With DFT (PBEsol), we obtain for Pt₃NiAl₄ [R3] (+2.4% biaxial strain in the (0001) plane, other dimensions held) (remark: doubtful) an electronic DOS in a window of about ±0.2 eV centered on the Fermi energy of 0.212 states/eV per atom. Calculations on cubic CsO4Cl [F-43m] (+1.6% biaxial strain in the (001) plane) with DFT (PBE) yield a calculated band-gap energy of 5.28 eV. With vdW-DF, we obtain for AgCuAl₂ [Cm] an electronic DOS in a window of about ±0.2 eV centered on the Fermi energy of 0.333 states/eV per atom and an average band velocity magnitude at EF of 10.26 10⁵ m/s. With PBE0, we obtain for GaAlN₂ [P3m1] (on the lattice of InAlN2) a calculated direct band gap of 3.522 eV. Calculations on PtSiCSn [P3m1] (at 12 GPa) with DFT (PBE) yield a cell parameter a of 3.184 angstrom, a lattice parameter c of 13.90 angstrom, a mass density of 9.631 g/cc and a mean nearest-neighbour distance of 2.102 angstrom. With MACE-MPA-0 (machine-learned potential), we obtain for TaNb₃C₄ [Pmmm] a ΔEf of -0.57 eV atom⁻¹. Calculations on Nb₂S₅ [C2/m] with MACE-MPA-0 (machine-learned potential) yield a volume of 26.7 Å³/atom. Calculations on Au₃Ag₂Sn [C2/m] (+1.2% biaxial strain in the (001) plane) with DFT (PBEsol) (remark: doubtful) yield a strain energy Es of 3.585 meV per atom. With PBEsol+D3, we obtain for In₂AlN₃ [P3m1] (+2% biaxial strain in the (0001) plane, other dimensions held) an orientationally averaged effective hole mass (harmonic average) of 0.219 m_e, a strain energy Es of 10.79 meV per atom and a ⟨σ∥⟩ (tension positive) of 5.916 GPa. Calculations on rutile ZnF₂ [P4₂/mnm] (+0.8% uniaxial strain along [100]) with DFT (PBEsol) yield a static dielectric constant of 7.8. With DFT (PBEsol), we obtain for Fe₂PtNi₅ [P4/mmm] a volume of 11.3 Å³/atom. Calculations on TaTiC₂ [R3̄m] with DFT (r2SCAN) yield an electronic DOS in a window of about ±0.2 eV centered on the Fermi energy of 0.284 states/eV per atom and an average band velocity magnitude at EF of 7.066 10⁵ m/s. With SevenNet-0 (machine-learned potential), we obtain for TaWMoP3 [R3] a GH of 64.82 GPa, a polycrystalline Young's modulus (Hill) of 176.8 GPa, a stiffness matrix element C11 of 255.2 GPa, a stiffness matrix element C12 of 158.6 GPa, a stiffness matrix element C13 of 208.3 GPa and a stiffness matrix element C33 of 368.7 GPa. Calculations on CoNiSi₂ [P4/mmm] (-2.4% biaxial strain in the (100) plane) with PET-OMat-S (machine-learned potential) yield a softest optical mode frequency at q = 0 (negative if unstable) of 108.4 cm⁻¹. Calculations on YFe3GaBi [P-6m2] with DFT (PBEsol) (remark: not the ground state) yield a mass density of 8.720 g/cc, a mean nearest-neighbour distance of 2.578 angstrom, a cell parameter a of 5.380 angstrom, a lattice parameter c of 4.065 angstrom and a mean distance between the iron site and the 8 closest atoms of 2.626 angstrom. Calculations on FeVO₃ [R3c] (+3% biaxial strain in the (0001) plane) with DFT (r2SCAN) yield a cell parameter a of 5.200 angstrom, a lattice parameter c of 13.17 angstrom, a mass density of 4.999 g/cc, a mean nearest-neighbour distance of 1.974 angstrom, a minimum distance from Fe to its nearest neighbors of 2.018 angstrom and a longest Fe bond length in the first coordination shell of 2.193 angstrom.